Simulation summary

compound & system & method & remark & peak cross-section of the O K-edge absorption (1st of 3 peaks) [Mb] & peak cross-section of the O K-edge absorption (2nd of 3 peaks) [Mb] & peak cross-section of the O K-edge absorption (3rd of 3 peaks) [Mb] \\
\hline
amorphous InGaZnO4 of low density (4.75 g/cm³) & O atom (neighbours Ga at 1.86 Å (which has 4 O), Zn at 1.99 Å (4 O), In at 2.13 Å (5 O); 1.7 Å from the defect) at an O vacancy (charge +2; the missing O was bonded to 1 In, 1 Ga and 1 Zn; nearest metals Zn at 2.0 Å, In at 2.3 Å, Ga at 2.9 Å, Zn at 3.2 Å and Ga at 3.3 Å), 1 eV broadening, energy scale calibrated to ZnO's measured peak & r2SCAN with a full core hole & not checked against measurements; a learned potential made the glass & 1.04 & 0.47 & 0.45 \\